Simulation summary

[r2SCAN+rVV10] ZnMgSe₂ in Pna2₁, orthorhombic: formation energy per atom = -1.1 eV/atom
[PBEsol] PbSO₄ in I4₁/a, tetragonal: cell volume per atom = 13 Å³ per atom